Calculated properties

[r2SCAN+rVV10] amorphous CaMgSi2O6, reaction Ca-O + H2O → Ca-OH + H-O of one molecule with one Ca-O bond, at one 2.56 Å bond picked as typical, with the attacked Ca bonded to 7 O, and the leaving O to 1 Si, 1 Mg and 2 Ca at angles of 92°, 93° and 96° to the bond, before the molecule comes (remark: a learned potential made the glass): Bader charge on the attacked Ca atom = 1.64 e, Bader charge q(O) of the leaving atom = -1.63 e